Relaxed structures from a DFT study of the reaction Ga(CH3)3(g) → Ga(CH3)2* + CH3* (dissociative adsorption) at the two atoms of one dimer (bare As and bare As) on clean AlAs(001)-c(4×4)β

They can include metastable forms and reference structures, such as a clean host or a free molecule. Learned potentials proposed many of the starting structures, and made any amorphous part.

A slab (Al24As38C3GaH21), relaxed in r2SCAN+rVV10 with the first 28 atoms held:
87
Lattice="11.331 0 0 0 11.331 0 0 0 27.5" pbc="T T F"
H 0.594 0.594 6
H 6.259 0.594 6
H 2.239 2.239 6
H 7.904 2.239 6
H 5.072 5.072 6
H 10.737 5.072 6
H 0.594 6.259 6
H 6.259 6.259 6
H 2.239 7.904 6
H 7.904 7.904 6
H 5.072 10.737 6
H 10.737 10.737 6
As 1.416 1.416 6.994
As 7.082 1.416 6.994
As 4.249 4.249 6.994
As 9.915 4.249 6.994
As 1.416 7.082 6.994
As 7.082 7.082 6.994
As 4.249 9.915 6.994
As 9.915 9.915 6.994
Al 2.833 0 8.41
Al 8.498 0 8.41
Al 0 2.833 8.41
Al 5.665 2.833 8.41
Al 2.833 5.665 8.41
Al 8.498 5.665 8.41
Al 0 8.498 8.41
Al 5.665 8.498 8.41
As 9.909 1.428 9.83
As 4.228 1.476 9.828
As 1.475 4.227 9.829
As 7.109 4.214 9.824
As 4.214 7.108 9.824
As 9.921 7.126 9.825
As 1.426 9.911 9.829
As 7.126 9.922 9.825
Al 5.696 0.058 11.197
Al 5.618 5.616 11.193
Al 0.054 5.694 11.198
Al 0.036 0.038 11.271
Al 2.885 2.884 11.328
Al 8.556 2.865 11.264
Al 2.863 8.557 11.26
Al 8.634 8.636 11.256
As 7.115 7.116 12.406
As 10.036 4.238 12.606
As 4.236 10.039 12.596
As 1.453 1.448 12.689
As 7.114 1.451 12.682
As 1.446 7.114 12.674
As 4.276 4.27 12.817
As 9.999 10.003 12.819
Al 5.714 8.54 13.748
Al 8.53 5.715 13.755
Al 0.059 2.866 14.15
Al 2.871 0.048 14.155
Al 8.619 0.225 14.194
Al 5.612 2.679 14.197
Al 2.693 5.624 14.184
Al 0.226 8.624 14.189
As 7.165 4.419 15.289
As 9.829 7.076 15.288
As 4.403 7.19 15.274
As 7.065 9.835 15.29
As 4.201 1.383 15.726
As 10.046 1.527 15.718
As 1.395 4.211 15.712
As 1.537 10.028 15.709
As 8.986 3.5 16.718
As 6.192 6.222 16.723
As 8.028 8.037 16.735
As 10.807 5.321 16.777
As 3.468 8.94 16.784
As 5.298 10.776 16.788
H 5.782 3.328 18.235
H 6.352 1.667 18.473
C 6.339 2.669 18.907
H 7.852 5.911 19.131
Ga 8.165 3.318 19.294
H 9.443 1.066 19.365
H 10.559 2.401 19.688
H 5.77 2.61 19.841
C 8.407 5.225 19.776
H 9.455 5.527 19.78
C 9.547 2.031 19.865
H 8.018 5.369 20.79
H 9.447 1.86 20.942

A slab (Al24As38C3GaH21), relaxed in r2SCAN+rVV10 with the first 28 atoms held:
87
Lattice="11.331 0 0 0 11.331 0 0 0 27.5" pbc="T T F"
H 0.594 0.594 6
H 6.259 0.594 6
H 2.239 2.239 6
H 7.904 2.239 6
H 5.072 5.072 6
H 10.737 5.072 6
H 0.594 6.259 6
H 6.259 6.259 6
H 2.239 7.904 6
H 7.904 7.904 6
H 5.072 10.737 6
H 10.737 10.737 6
As 1.416 1.416 6.994
As 7.082 1.416 6.994
As 4.249 4.249 6.994
As 9.915 4.249 6.994
As 1.416 7.082 6.994
As 7.082 7.082 6.994
As 4.249 9.915 6.994
As 9.915 9.915 6.994
Al 2.833 0 8.41
Al 8.498 0 8.41
Al 0 2.833 8.41
Al 5.665 2.833 8.41
Al 2.833 5.665 8.41
Al 8.498 5.665 8.41
Al 0 8.498 8.41
Al 5.665 8.498 8.41
As 9.911 1.426 9.83
As 4.229 1.474 9.829
As 1.477 4.227 9.829
As 7.108 4.215 9.825
As 4.216 7.108 9.825
As 9.92 7.128 9.825
As 1.427 9.91 9.829
As 7.127 9.921 9.827
Al 5.695 0.055 11.199
Al 5.619 5.618 11.196
Al 0.057 5.698 11.193
Al 0.037 0.035 11.271
Al 2.887 2.884 11.329
Al 8.556 2.863 11.26
Al 2.866 8.557 11.261
Al 8.634 8.634 11.26
As 7.115 7.115 12.416
As 10.038 4.241 12.592
As 4.234 10.038 12.603
As 1.452 1.448 12.687
As 7.115 1.446 12.679
As 1.45 7.114 12.677
As 4.275 4.272 12.818
As 10.001 9.998 12.822
Al 8.538 5.708 13.754
Al 5.708 8.536 13.757
Al 0.051 2.872 14.14
Al 2.863 0.05 14.157
Al 8.631 0.233 14.192
Al 5.622 2.686 14.192
Al 2.689 5.619 14.191
Al 0.235 8.626 14.191
As 7.192 4.397 15.289
As 9.857 7.051 15.29
As 4.403 7.185 15.293
As 7.056 9.85 15.289
As 4.205 1.388 15.717
As 10.042 1.545 15.701
As 1.391 4.2 15.709
As 1.539 10.027 15.721
As 6.202 6.192 16.721
As 8.015 8.01 16.669
As 8.951 3.459 16.797
As 10.794 5.287 16.793
As 3.469 8.942 16.802
As 5.294 10.788 16.793
H 9.726 10.831 18.099
H 8.014 11.267 18.278
C 8.858 10.763 18.757
H 10.82 7.879 19.049
H 5.846 8.881 19.278
Ga 8.453 8.898 19.264
H 9.703 6.656 19.681
C 9.967 7.714 19.709
H 9.098 11.323 19.666
H 6.472 7.34 19.894
C 6.635 8.419 19.876
H 10.296 7.942 20.728
H 6.512 8.787 20.9

A slab (Al24As38C3GaH21), relaxed in r2SCAN+rVV10 with the first 28 atoms held:
87
Lattice="11.331 0 0 0 11.331 0 0 0 27.5" pbc="T T F"
H 0.594 0.594 6
H 6.259 0.594 6
H 2.239 2.239 6
H 7.904 2.239 6
H 5.072 5.072 6
H 10.737 5.072 6
H 0.594 6.259 6
H 6.259 6.259 6
H 2.239 7.904 6
H 7.904 7.904 6
H 5.072 10.737 6
H 10.737 10.737 6
As 1.416 1.416 6.994
As 7.082 1.416 6.994
As 4.249 4.249 6.994
As 9.915 4.249 6.994
As 1.416 7.082 6.994
As 7.082 7.082 6.994
As 4.249 9.915 6.994
As 9.915 9.915 6.994
Al 2.833 0 8.41
Al 8.498 0 8.41
Al 0 2.833 8.41
Al 5.665 2.833 8.41
Al 2.833 5.665 8.41
Al 8.498 5.665 8.41
Al 0 8.498 8.41
Al 5.665 8.498 8.41
As 9.911 1.44 9.833
As 4.228 1.468 9.836
As 1.455 4.235 9.835
As 7.115 4.219 9.826
As 4.226 7.101 9.814
As 9.906 7.131 9.821
As 1.435 9.915 9.83
As 7.135 9.905 9.819
Al 5.697 0.021 11.188
Al 5.626 5.622 11.199
Al 0.002 5.685 11.201
Al 2.89 8.557 11.242
Al 0.035 0.041 11.264
Al 2.884 2.899 11.318
Al 8.575 2.891 11.274
Al 8.633 8.63 11.276
As 7.122 7.106 12.437
As 7.127 1.435 12.613
As 1.415 7.134 12.595
As 4.292 9.969 12.626
As 1.456 1.454 12.681
As 9.995 4.277 12.699
As 4.27 4.283 12.809
As 10.007 10.011 12.823
Al 8.451 5.732 13.9
Al 5.767 8.493 13.861
Al 2.888 0.021 14.097
Al 5.654 2.665 14.123
Al 2.699 5.728 14.102
Al 8.618 0.262 14.163
Al 0.048 2.833 14.163
Al 0.263 8.624 14.16
As 9.871 7.142 15.313
As 4.333 7.156 15.317
As 7.148 9.891 15.313
As 7.022 4.356 15.352
As 4.227 1.372 15.612
As 1.393 4.313 15.648
As 10 1.569 15.729
As 1.556 10.048 15.679
As 5.324 10.825 16.746
As 8.9 3.509 16.785
As 10.746 5.34 16.788
As 3.492 8.992 16.774
As 5.438 5.585 16.858
As 8.284 8.294 16.853
H 10.139 10.117 17.022
Ga 3.248 4.443 17.605
C 9.544 9.536 17.722
H 2.034 6.767 17.843
H 8.952 10.205 18.347
H 2.683 2.059 18.364
H 10.201 8.934 18.352
C 2.465 6.027 18.517
H 4.415 2.346 18.56
C 3.428 2.795 18.664
H 3.216 6.524 19.135
H 1.672 5.656 19.172
H 3.264 3.064 19.711

A slab (Al24As38C3GaH21), relaxed in r2SCAN+rVV10 with the first 28 atoms held:
87
Lattice="11.331 0 0 0 11.331 0 0 0 27.5" pbc="T T F"
H 0.594 0.594 6
H 6.259 0.594 6
H 2.239 2.239 6
H 7.904 2.239 6
H 5.072 5.072 6
H 10.737 5.072 6
H 0.594 6.259 6
H 6.259 6.259 6
H 2.239 7.904 6
H 7.904 7.904 6
H 5.072 10.737 6
H 10.737 10.737 6
As 1.416 1.416 6.994
As 7.082 1.416 6.994
As 4.249 4.249 6.994
As 9.915 4.249 6.994
As 1.416 7.082 6.994
As 7.082 7.082 6.994
As 4.249 9.915 6.994
As 9.915 9.915 6.994
Al 2.833 0 8.41
Al 8.498 0 8.41
Al 0 2.833 8.41
Al 5.665 2.833 8.41
Al 2.833 5.665 8.41
Al 8.498 5.665 8.41
Al 0 8.498 8.41
Al 5.665 8.498 8.41
As 9.91 1.428 9.83
As 4.228 1.476 9.828
As 1.475 4.227 9.829
As 7.11 4.213 9.824
As 4.214 7.108 9.824
As 9.921 7.126 9.825
As 1.426 9.911 9.829
As 7.126 9.923 9.825
Al 5.695 0.057 11.198
Al 5.618 5.616 11.193
Al 0.054 5.694 11.198
Al 0.037 0.038 11.27
Al 2.885 2.884 11.328
Al 8.557 2.865 11.264
Al 2.864 8.557 11.26
Al 8.634 8.636 11.256
As 7.114 7.116 12.406
As 10.036 4.238 12.606
As 4.236 10.039 12.598
As 1.454 1.447 12.689
As 7.114 1.45 12.682
As 1.446 7.115 12.675
As 4.277 4.27 12.817
As 9.999 10.003 12.818
Al 5.714 8.54 13.749
Al 8.53 5.716 13.754
Al 0.06 2.867 14.149
Al 2.871 0.048 14.157
Al 8.619 0.225 14.194
Al 5.612 2.678 14.198
Al 2.695 5.624 14.182
Al 0.226 8.625 14.189
As 7.165 4.419 15.288
As 9.829 7.077 15.285
As 4.404 7.189 15.275
As 7.066 9.835 15.292
As 4.202 1.383 15.728
As 10.047 1.528 15.717
As 1.398 4.211 15.71
As 1.535 10.029 15.712
As 8.99 3.505 16.714
As 6.193 6.221 16.723
As 8.03 8.036 16.736
As 10.81 5.325 16.774
As 3.466 8.938 16.784
As 5.296 10.774 16.79
H 5.804 3.275 18.298
H 6.455 1.632 18.428
C 6.405 2.606 18.92
H 7.764 5.894 19.172
H 9.598 1.128 19.328
Ga 8.209 3.319 19.297
H 10.644 2.513 19.673
H 9.418 5.585 19.729
C 9.653 2.088 19.845
C 8.386 5.233 19.78
H 5.861 2.465 19.859
H 8.049 5.353 20.814
H 9.564 1.894 20.918

A slab (Al24As38C3GaH21), relaxed in r2SCAN+rVV10 with the first 28 atoms held:
87
Lattice="11.331 0 0 0 11.331 0 0 0 27.5" pbc="T T F"
H 0.594 0.594 6
H 6.259 0.594 6
H 2.239 2.239 6
H 7.904 2.239 6
H 5.072 5.072 6
H 10.737 5.072 6
H 0.594 6.259 6
H 6.259 6.259 6
H 2.239 7.904 6
H 7.904 7.904 6
H 5.072 10.737 6
H 10.737 10.737 6
As 1.416 1.416 6.994
As 7.082 1.416 6.994
As 4.249 4.249 6.994
As 9.915 4.249 6.994
As 1.416 7.082 6.994
As 7.082 7.082 6.994
As 4.249 9.915 6.994
As 9.915 9.915 6.994
Al 2.833 0 8.41
Al 8.498 0 8.41
Al 0 2.833 8.41
Al 5.665 2.833 8.41
Al 2.833 5.665 8.41
Al 8.498 5.665 8.41
Al 0 8.498 8.41
Al 5.665 8.498 8.41
As 9.91 1.427 9.831
As 4.229 1.475 9.828
As 1.475 4.227 9.828
As 7.108 4.216 9.826
As 4.215 7.108 9.825
As 9.921 7.127 9.823
As 1.428 9.91 9.83
As 7.126 9.921 9.826
Al 5.696 0.056 11.198
Al 5.617 5.619 11.198
Al 0.056 5.698 11.194
Al 0.036 0.036 11.271
Al 2.888 2.885 11.326
Al 8.556 2.866 11.262
Al 2.866 8.556 11.262
Al 8.633 8.632 11.257
As 7.113 7.117 12.415
As 10.036 4.245 12.597
As 4.239 10.035 12.6
As 1.456 1.448 12.684
As 7.114 1.45 12.68
As 1.449 7.113 12.677
As 4.271 4.273 12.821
As 10.001 9.995 12.818
Al 8.53 5.712 13.758
Al 5.716 8.541 13.762
Al 0.063 2.877 14.133
Al 2.865 0.043 14.151
Al 8.622 0.221 14.187
Al 5.609 2.679 14.193
Al 2.69 5.625 14.196
Al 0.228 8.617 14.193
As 7.165 4.411 15.289
As 9.831 7.067 15.296
As 4.407 7.189 15.291
As 7.066 9.843 15.302
As 4.194 1.382 15.716
As 10.062 1.528 15.681
As 1.384 4.211 15.723
As 1.535 10.026 15.713
As 8.971 3.46 16.718
As 6.211 6.221 16.732
As 8.034 8.041 16.738
As 10.784 5.306 16.796
As 3.468 8.945 16.794
As 5.293 10.787 16.796
H 5.748 2.915 17.912
H 8.038 0.326 17.995
H 9.543 0.549 18.903
C 8.467 0.728 18.917
C 6.112 3.14 18.918
H 5.926 4.195 19.125
Ga 8.008 2.637 19.173
H 5.498 2.553 19.608
H 8.037 0.16 19.749
H 10.243 3.574 20.097
H 9.011 4.849 20.068
C 9.185 3.788 20.261
H 8.977 3.612 21.322

A slab (Al24As38C3GaH21), relaxed in r2SCAN+rVV10 with the first 28 atoms held:
87
Lattice="11.331 0 0 0 11.331 0 0 0 27.5" pbc="T T F"
H 0.594 0.594 6
H 6.259 0.594 6
H 2.239 2.239 6
H 7.904 2.239 6
H 5.072 5.072 6
H 10.737 5.072 6
H 0.594 6.259 6
H 6.259 6.259 6
H 2.239 7.904 6
H 7.904 7.904 6
H 5.072 10.737 6
H 10.737 10.737 6
As 1.416 1.416 6.994
As 7.082 1.416 6.994
As 4.249 4.249 6.994
As 9.915 4.249 6.994
As 1.416 7.082 6.994
As 7.082 7.082 6.994
As 4.249 9.915 6.994
As 9.915 9.915 6.994
Al 2.833 0 8.41
Al 8.498 0 8.41
Al 0 2.833 8.41
Al 5.665 2.833 8.41
Al 2.833 5.665 8.41
Al 8.498 5.665 8.41
Al 0 8.498 8.41
Al 5.665 8.498 8.41
As 9.91 1.426 9.829
As 4.228 1.475 9.828
As 1.476 4.227 9.828
As 7.108 4.215 9.825
As 4.215 7.109 9.825
As 9.92 7.128 9.824
As 1.427 9.91 9.829
As 7.126 9.921 9.826
Al 5.694 0.055 11.198
Al 5.619 5.619 11.197
Al 0.057 5.699 11.192
Al 0.036 0.036 11.271
Al 2.886 2.884 11.328
Al 8.556 2.864 11.26
Al 2.865 8.557 11.261
Al 8.633 8.634 11.259
As 7.114 7.116 12.417
As 10.038 4.242 12.592
As 4.233 10.039 12.602
As 1.451 1.449 12.687
As 7.115 1.447 12.678
As 1.45 7.114 12.676
As 4.274 4.273 12.818
As 10 9.998 12.822
Al 8.538 5.71 13.754
Al 5.708 8.538 13.757
Al 0.051 2.874 14.14
Al 2.863 0.05 14.156
Al 8.63 0.232 14.192
Al 5.622 2.688 14.191
Al 2.689 5.621 14.191
Al 0.234 8.626 14.192
As 7.192 4.398 15.288
As 9.856 7.05 15.29
As 4.402 7.186 15.293
As 7.055 9.852 15.29
As 4.204 1.389 15.715
As 10.042 1.546 15.7
As 1.39 4.202 15.71
As 1.538 10.028 15.721
As 6.201 6.192 16.719
As 8.014 8.009 16.668
As 8.95 3.459 16.796
As 10.793 5.289 16.795
As 3.47 8.944 16.801
As 5.293 10.792 16.792
H 9.758 10.812 18.101
H 8.05 11.272 18.244
C 8.876 10.759 18.742
H 10.778 7.822 19.085
H 5.826 8.929 19.229
Ga 8.434 8.906 19.258
H 9.623 6.644 19.737
C 9.914 7.696 19.741
H 9.106 11.323 19.652
H 6.415 7.394 19.897
C 6.597 8.469 19.851
H 10.241 7.942 20.757
H 6.465 8.87 20.861
